DFT results

Compound & Space group & Method & Formation enthalpy [eV atom⁻¹] \\
\hline
TiCrB$_3$ & #63 & r²SCAN & -0.79 \\